Computed values

formula  space group  system  theory  remark  result
Hf2Ti2Al3  Cmmm  -  r2SCAN  -  D(E) averaged from about 0.4 eV below to about 0.4 eV above EF 0.542 states/eV per atom
Cu3Si  P63/mmc  (0001) surface, 6.1 Å film  BEEF-vdW  doubtful  WF 5.04 eV
delafossite silver indium oxide  R-3m  rhenium replacing silver, 1 out of 7  r²SCAN+rVV10  -  net spin magnetisation per cell 4.074 Bohr magnetons
LaZnHfAs3  P21/m  neutral zinc self-interstitial, 24-atom host supercell, chemical potentials taken from the elemental phases  OFR2  doubtful: it includes the strain energy of another functional's geometry  formation energy 0.56 eV
BaMgS2O8  R-3  -  r2SCAN  -  lattice parameter along the a axis 4.894 Å; length of lattice vector c 21.89 Å; mass density 3.882 g cm⁻³; average nearest-neighbor distance 1.641 Å; mean interatomic distance between sulfur and its 4 nearest neighbouring atoms 1.475 Å
Ba4Cd2As3P  Cm  -  PBEsol  -  me* 0.54 m₀
CsCl-type ScPt  -  (110) slab, d_slab = 11.5 Å  r2SCAN  -  D(E) averaged from about 0.2 eV below to about 0.2 eV above EF 0.542 states/eV per atom
ordered In0.5Ga1.5NSb  R3m  (11-20) slab, d_slab = 7.6 Å  r2SCAN  -  valence band maximum below the vacuum level 4.75 eV
MgLaRhGe2  I-4m2  (100) slab, d_slab = 10.4 Å  HSEsol  -  WF 3.66 eV
Sr2PbO4-type cadmium orthostannate  -  bromine replacing oxygen (5-fold site), x_Br = 6.25%  r2SCAN  -  lattice parameter along the a axis 5.627 Å; lattice constant b 10.57 Å; length of lattice vector c 3.235 Å; ⟨dNN⟩ (dopant site, 5-fold coordination) 2.695 Å; volumetric strain based on volume per atom 8.304 %
Ba2FeCu3Ga10  Cm  -  PBEsol  -  volume 18.1 Å³ per atom
Cd6S5Se  Cm  -  r2SCAN  -  theoretical maximum gap around the Fermi energy 1.450 eV; theoretical electronic gap between occupied and empty levels 1.450 eV